According to transition-state theory on r²SCAN+rVV10, H2 adsorbed on a full inhibitor layer of 1,2,4-triazole (bound by triazole + OH* → C2H2N3* + H2O; 3.4 per nm²) on a-SiO2 (4.1 OH/nm²) (A = 1.45 nm², P = 10 Pa) (remark: this method missed its lab check on layers' densities and losses; one patch of a glass that a learned potential made; the slab has a lower form) has a log10 of the equilibrium site occupancy (fraction of sites) by the intact molecule at 250 °C, neglecting reactions of -8.0.